DFT results

- orthorhombic BaTe₄Y₂ (Pnma), Te vacancy defect, site 4c at 0.37 0.25 0.53: HSE06 (remark: further charges may be stable) E(2+/1+) - E_VBM 1.30 eV, E_CBM - E(2+/1+) 0.11 eV, E(1+/0) - E_VBM 1.38 eV, E_CBM - E(1+/0) 0.03 eV